First-principles data

| compound | symmetry | system | theory | density of states within about 0.4 eV of the Fermi level [states/eV per atom] |
|---|---|---|---|---|
| Zr3RuAl3Ge2 | P31m | Ga substitutional on Ge, 1 in 6 | optB88-vdW | 0.528 |
| TiCrC | R3m | - | DFT (r2SCAN) | 0.822 |
| BaIrGe | P2_13 | Ca substitutional on Ba, 1 in 8 | r2SCAN+SOC | 0.520 |
| CuTe2Se2 | P-1 | neutral H in an interstitial position, 30-atom cell | DFT (PBEsol) | 0.362 |